crystal	space group	case	theory	remark	result
gaseous Ru(C4H6)(CO)	-	name: (butadiene)(carbonyl)ruthenium	binary-encounter-Bethe (BEB) theory on G0W0 levels//ωB97X-D3(BJ)	not checked against measurements	peak total electron-impact ionisation cross-section 21.2 Å²; peak position of the electron-impact ionization cross section 74 eV
dissociation of adsorbed Si2H6 into adsorbed SiH3SiH2 and H on CO-precovered Ni/Si-terminated NiSi(111) (8.6 CO/nm²)	-	cell cross-section 1.16 nm^2	RPBE//rev-vdW-DF2	not checked against measurements; the surface itself rearranges; the layer rearranges into a higher form than its reference, and a lower one may exist	reaction energy relative to isolated adsorbed species, without coadsorbate interactions 0.28 eV
In2O3(001) (bixbyite, Ia-3) with an amorphous Al2O3 overlayer	-	Al atom (bonded to 4 O at 1.72 to 1.90 Å and 1 Cl at 2.43 Å; bonded to the added Cl; 0.8 Å into the amorphous Al2O3 from the interface) at an O vacancy with added Cl (charge +1; 2.1 Å into the amorphous Al2O3 from the interface) in a stack	r2SCAN ΔSCF on HSE06 geometries	atoms' shifts narrowly missed their lab check; one small model of the interface; includes a wider rearrangement of the stack; the frozen core made Al's shifts 12% off in test molecules	Al 2p chemical shift relative to the same atom in the absence of the defect 0.55 eV
GaAs(110) clean surface	-	reaction H2Se(g) → SeH* + H* (dissociative adsorption; SeH goes to the Ga atom and H to the As atom) at two bonded surface atoms (bare Ga and bare As), periodic surface cell, 1.35 nm²	r2SCAN+rVV10	-	Se-Ga bond length of the newly formed bond in the product 2.36 Å; H-As bond length of the newly formed bond in the product 1.51 Å
Si-O hydrolysis aided by F⁻ (aqueous, SiO2 modeled as the cluster SiF3-OSi(OH)3)	-	explicit solvation by 3 further H2O, 1 mol dm⁻³ etchant, by an associative mechanism	LC-ωPBE-D3(BJ)/SMD//B3LYP-D4	this method missed its lab check; in ωB97M-V/SMD it lies below a neighboring minimum, so is no barrier from that side	Gibbs free energy change at 25 °C on going from the separated reactants to transition state 4 (breaking of the Si-O bond) 11.3 kJ mol⁻¹
amorphous In-Ga-Zn oxide (In:Ga:Zn = 1:3:2)	-	O atom (neighbours Ga at 1.80 Å (which has 4 O), Zn at 1.87 Å (4 O), Zn at 1.99 Å (3 O)), defect-free, quenched sample 8, 1 eV broadening, energy scale calibrated to ZnO's measured peak	r2SCAN with half a core hole	not checked against measurements; a learned potential made the glass	oxygen K-edge photoabsorption cross section at peak 1 of 3 1.14 Mb; O K-edge absorption cross section at the 2nd of 3 peaks 1.24 Mb; absolute height of the 3rd of 3 oxygen K-edge absorption peaks 0.56 Mb
h-BN	P63/mmc	carbon–vacancy complex (C(B)–V(N)), at the measured lattice, charge -1, spin 1/2, about C1 symmetry, nucleus: N with 3 B at 1.44 to 1.47 Å, 2.83 Å from the atom with the most spin	PBEsol on HSE06 geometries	this charge is never the stable one	a_iso(¹⁴N) 0.25 MHz; dipolar hyperfine coupling T of ¹⁴N (A∥ = A_iso + 2T) 1.78 MHz; ¹⁴N NQCC -0.74 MHz; spin density integrated over the atom's Voronoi cell 0.033 electrons
bare rutile SnO2(110)	-	ordered monolayer of the phosphonic acid C6H2F5O3P (R-PO(OH)2 → RPO3H* + H*, R = pentafluorophenyl, H* on a surface anion), 3.11 molecules per nm², 2 per cell	BEEF-vdW on rev-vdW-DF2 geometries	this kind of calculation missed its lab check; sensitive to the slab's thickness; such changes were mostly too negative; protons moved, so the layer isn't quite the equation's product	ΔΦ (vacuum level shift, no band bending) 0.02 eV
Al8SbAs7	F-43m	germanium-on-antimony substitution, alloy with an ordered atomic arrangement	r2SCAN with HSE06 band edges	may be too deep; only probably shallow; this method missed its lab check	(0/-) defect level above the top of the valence band 0.22 eV; (0/-) defect level below the bottom of the conduction band 1.44 eV
solid Fe(C7H7O2)(C5H5) (C7H7O2 has SMILES COC([O-])=C1C=CC=C1)	-	molecular crystal, space group P21/c, Z = 8 in the primitive cell	rev-vdW-DF2	-	average Fe–C bond length 2.035 Å; intermolecular d_min(O···H) 2.17 Å; intermolecular d_min(C···H) 2.66 Å; shortest nonbonded H...H distance between molecules 2.18 Å
BiSbTe3	P2/m	silicon at an interstitial site, alloy with an ordered atomic arrangement	DD-RSH-CAM	-	shortest Si–Te bond length, q = +4 2.50 Å; shortest Si–Te bond length, q = +2 2.86 Å
elementary step CHCCHCH2CHC* + * → CCHCH2CHC* + CH* on Pt(111)	-	-	harmonic transition-state theory on RPBE//rev-vdW-DF2	the saddle has no imaginary mode on a rigid slab	base-10 logarithm of the forward reaction rate constant in s⁻¹ at 200 °C 2.8; base-10 logarithm of the forward reaction rate constant in s⁻¹ at 300 °C 4.6; base-10 logarithm of the forward reaction rate constant in s⁻¹ at 400 °C 5.9; log10(k_rev/s⁻¹) at 300 °C, per site at unit coverages -2.7
gaseous GaMe3(thf)	-	name: trimethyl(tetrahydrofuran)gallium	ωB97M-V//ωB97X-D3(BJ)	the ion is at best metastable	proportion of Ga 4p character in the extra electron's orbital at the fragmented anion geometry 50 %; proportion of Ga 4s character in the extra electron's orbital at the fragmented anion geometry 15 %; proportion of H 1s character in the extra electron's orbital at the fragmented anion geometry 9 %; proportion of C 2p character in the extra electron's orbital at the fragmented anion geometry 8 %; proportion of C 2s character in the extra electron's orbital at the fragmented anion geometry 4 %; contribution from outside the free atoms' occupied shells to the added electron's orbital in the fragmented anion 14 %
cubic Y2O3	Ia-3	germanium–germanium complex (Ge(Y)–Ge(Y)), charge 0, on the Y site with 6 O at 2.25 to 2.33 Å and the Y site with 6 O at 2.28 Å, atom: O with 1 Ge at 1.77 Å and 2 Y at 2.38 to 2.47 Å, 1.8 Å from the defect	r²SCAN	-	ground-state Bader charge of O -1.36 e; Bader charge difference Δq of O (defective minus pristine crystal) 0.11 e
gas-phase oxidative addition Rh(C2H4)(acac) + H2S → RhH(C2H4)(acac)(SH)	-	acac: acetylacetonate	ωB97X-D3(BJ)	-	q(Rh) (Hirshfeld, product) 0.40 e
monoclinic HfO2	P21/c	carbon–calcium complex (C(O)–Ca(Hf)), charge -1, spin 1/2, on the O site with 3 Hf at a mean 2.08 Å, about C1 symmetry, nucleus: O with 3 Hf at 2.04 to 2.14 Å, 2.72 Å from the atom with the most spin	r2SCAN on HSE06 geometries	in a test radical the isotropic part was over 25% off the all-electron value	isotropic part of the ¹⁷O hyperfine tensor -12.0 MHz; uniaxial hyperfine constant b of the oxygen-17 nucleus (A∥ = a + 2b) -4.46 MHz